When the (10-10) facet of PbCa2F6 (P-3m1) (10.4 Å thick film) is calculated with PBE, the average nearest-neighbour interatomic distance is 2.301 Å, the geometric slab thickness excluding atomic radii is 9.605 Å and the smallest interatomic separation is 2.120 Å.
When the (10-10) facet of NiPd (R-3m) (3.8 Å thick film) is calculated with PBEsol, the average nearest-neighbour interatomic distance is 2.452 Å, the geometric slab thickness excluding atomic radii is 2.778 Å and the smallest interatomic separation is 2.336 Å.
We ran PBEsol on the (001) facet of MnP-type PdSi (Pnma) (9.1 Å thick film) and found that its average nearest-neighbour interatomic distance is 2.416 Å, its geometric slab thickness excluding atomic radii is 8.010 Å and its smallest interatomic separation is 2.395 Å.
When a 2D form of Bi4Sb2Te6S3 is calculated with PBEsol, the average nearest-neighbour interatomic distance is 2.881 Å, the out-of-plane distance between the outermost atoms is 7.537 Å, the unit cell dimension a is 4.178 Å, the unit-cell parameter b is 21.74 Å, the mean separation ⟨d⟩ between tellurium and its 3 closest neighbors is 3.045 Å and the mean separation ⟨d⟩ between sulfur and its 3 closest neighbors is 2.800 Å.